Q: What does DD-PBE0 on HSE06 geometries give for the In-In pair (In_Hf–In_Hf) in monoclinic HfO2 (space group P2_1/c) (charge -1, spin 1/2, about C1 symmetry, nucleus: Hf with 7 O at 2.04 to 2.22 Å, 2.12 Å from the atom with the most spin) (remark: this charge is never the stable one; the isotropic part lacks core polarization)?
A: The isotropic component of the ¹⁷⁷Hf hyperfine tensor is -19.7 MHz and the axial part (A∥ − A_iso)/2 of the ¹⁷⁷Hf hyperfine tensor is -0.73 MHz.